GLLB-SC run on orthorhombic PbHfO3 [Amm2] finished: harmonic average of the effective mass of holes over crystal directions = 0.669 m_0